Task: estimate the r²SCAN+rVV10 result for a surface Ge atom (bonded to H and 3 Ge; 0.7 Å below the adsorbate-free surface's top heavy atom) beside intact adsorbed SiH3(NiPr2) on bare Ge(100), with buckled dimers (p(2×2)) (coverage 0.78 per nm²).
Answer: Ge-H bond distance 1.78 Å, shortest Ge–Ge bond length 2.46 Å and length of the longest germanium–germanium bond 2.56 Å